| compound | space group | functional | remark | E_form [eV per atom] |
|---|---|---|---|---|
| Ba2RuPdZn | Imm2, #44 | SOGGA11 | - | -0.05 |
| SnPt3Se8 | C2/m, #12 | MACE-MPA-0 (machine-learned potential) | doubtful: it includes the strain energy of another functional's geometry | -0.37 |
| Mg2Cd2S2TeSe | P4/mmm, #123 | HSE06 | - | -0.88 |
| In2GaP2As | I4mm, #107 | PBEsol | - | 0.00 |